formula  space group  case  functional  result  experiment
X1-lanthanum monosilicate  -  gap: own, wavelength: 589, thickness: 500  r²SCAN with independent particles and r²SCAN0's gap  difference in optical absorption threshold between polarizations 0.09 eV; abs. coeff. (589 nm) 0.00 per μm; photovoltaic efficiency limit for an absorber thickness of 500 nm 0.0 %; high-frequency dielectric constant ε∞ in the independent-particle approximation 3.25; constringence 63.0  -
calcia  -  gap: G0W0, wavelength: 589, thickness: 500  r²SCAN with independent particles and G0W0's gap  difference in optical absorption threshold between polarizations 0.00 eV; abs. coeff. (589 nm) 0.00 per μm; photovoltaic efficiency limit for an absorber thickness of 500 nm 0.0 %; high-frequency dielectric constant ε∞ in the independent-particle approximation 3.08; constringence 58.0  electronic permittivity = 3.28 (square of refractive index, labelled sodium D line)
ferberite (ferrous tungstate)  P2/c, monoclinic  -  r²SCAN+U with independent particles and r²SCAN+U's gap  difference in optical absorption threshold between polarizations 0.13 eV; high-frequency dielectric constant ε∞ in the independent-particle approximation 5.61; abs. coeff. (589 nm) 1.28 per μm; photovoltaic efficiency limit for an absorber thickness of 30 nm 3.9 %  -
double perovskite Ca₂MnWO₆  -  -  r²SCAN+U with independent particles and r²SCAN+U's gap  difference in optical absorption threshold between polarizations 0.18 eV; high-frequency dielectric constant ε∞ in the independent-particle approximation 5.02; abs. coeff. (589 nm) 0.00 per μm  -
chalcostibite CuSbS2  Pnma  -  r²SCAN+rVV10 with independent particles and HSE06's gap  difference in optical absorption threshold between polarizations 0.09 eV; high-frequency dielectric constant ε∞ in the independent-particle approximation 11.21; abs. coeff. (589 nm) 7.42 per μm  -
Sb₃AsTe₆  R3m, rhombohedral  -  r²SCAN+D4 with independent particles and HSE06's gap  difference in optical absorption threshold between polarizations 0.02 eV; photovoltaic efficiency limit for an absorber thickness of 500 nm 12.2 %; high-frequency dielectric constant ε∞ in the independent-particle approximation 41.08; abs. coeff. (589 nm) 123.07 per μm  -
NiV₂O₄(SO₃)₂  P-1, triclinic  gap: own, wavelength: 564, thickness: 200  r²SCAN+U with independent particles and r²SCAN+U's gap  difference in optical absorption threshold between polarizations 0.43 eV; abs. coeff. (564 nm) 9.02 per μm; photovoltaic efficiency limit for an absorber thickness of 200 nm 22.5 %; high-frequency dielectric constant ε∞ in the independent-particle approximation 5.61  -
CuMnVO4  Cmcm  -  r²SCAN+U with independent particles and r²SCAN+U's gap  difference in optical absorption threshold between polarizations 0.11 eV; high-frequency dielectric constant ε∞ in the independent-particle approximation 6.16; abs. coeff. (589 nm) 11.68 per μm  -
Ruddlesden-Popper Ba2SnO4  I4/mmm  gap: HSE06, wavelength: 589, thickness: 500  r²SCAN with independent particles and HSE06's gap  difference in optical absorption threshold between polarizations 0.02 eV; abs. coeff. (589 nm) 0.00 per μm; photovoltaic efficiency limit for an absorber thickness of 500 nm 0.0 %; high-frequency dielectric constant ε∞ in the independent-particle approximation 3.78; constringence 37.3  -
ordered Sb₂Se₂.₆₂₅S₀.₃₇₅  P-1, triclinic  -  r²SCAN with independent particles and HSE06's gap  difference in optical absorption threshold between polarizations 0.17 eV; high-frequency dielectric constant ε∞ in the independent-particle approximation 16.63; photovoltaic efficiency limit for an absorber thickness of 500 nm 30.7 %; abs. coeff. (589 nm) 29.28 per μm  -
Mg2HgCdS4  I-42m  -  r²SCAN+rVV10 with independent particles and HSE06's gap  difference in optical absorption threshold between polarizations 0.21 eV; high-frequency dielectric constant ε∞ in the independent-particle approximation 4.96; photovoltaic efficiency limit for an absorber thickness of 500 nm 9.4 %; abs. coeff. (589 nm) 0.00 per μm  -
Mg₂V₃O₈  P6₃mc, hexagonal  -  r²SCAN+U with independent particles and r²SCAN+U's gap  difference in optical absorption threshold between polarizations 0.64 eV; high-frequency dielectric constant ε∞ in the independent-particle approximation 6.40; abs. coeff. (589 nm) 3.43 per μm; photovoltaic efficiency limit for an absorber thickness of 30 nm 7.54 %  -